cubic Ra2InPaO6 (Fm-3m)
functional: r2SCAN
magnetization M: 0.0 μB per atom